1. Mo3SnS6Se2 in No. 156, substitutional phosphorus on the sulfur site (site 2 of 6), 1 out of 18: HSE06 electronic DOS in a window of about ±0.4 eV centered on the Fermi energy 0.082 states/eV per atom
2. Fe3PtNi2 in No. 123: LDA net spin moment 1.6 μ_B/atom
3. BaSrTiS4 in P21/m, Bi substituting for Sr, 1 in 4: vdW-DF2 total magnetization of the cell 1 μB, maximum atom-resolved spin moment 0.598 μB
4. In3GaPSb3 in R3m: GGA-PBEsol electronic DOS in a window of about ±0.4 eV centered on the Fermi energy 0.067 states/eV per atom
5. SrPdRuGe2 in No. 119: r²SCAN unit-cell parameter a 4.205 angstrom, lattice parameter c 10.97 angstrom
6. NbWMo6 in No. 123, neutral molybdenum vacancy (site 3 of 3), cell size N_atoms = 32: OFR2 electronic DOS in a window of about ±0.4 eV centered on the Fermi energy 0.586 states/eV per atom
7. CaCu2As2(100) surface in No. 129, d_slab = 8.2 Å: r²SCAN electronic DOS in a window of about ±0.2 eV centered on the Fermi energy 0.496 states/eV per atom
8. Zr3Te, (110)-oriented slab, ca. 10 Å thick: HSE06 vacuum work function 3.8 eV